Computed values

formula; space group; functional; result
Na2AmAtO6; R-3, No. 148; HSE06; computed band gap E_g 1.4 eV
Nb-V-Au compound Nb6VAu; Cmmm, No. 65; r2SCAN; "worst-axis resistivity scaling figure of merit ρ_0 × λ 15.7 ×10⁻¹⁶ Ω m²; spin polarization of the current -1 %"
Rb2NaBiCl6 (rubidium sodium bismuth chloride); P21/c, No. 14; r²SCAN+rVV10; "computed min. direct gap 4.43 eV; computed band gap including spin-orbit coupling 3.30 eV"
VSb2 (vanadium antimonide); I4/mcm, No. 140; r2SCAN; formation energy from the elements -0.1 eV atom⁻¹